Sc6N5 (space group C2/m), (110) surface, 4.5 Å film / GGA-PBEsol / surface energy 2.22 J m⁻²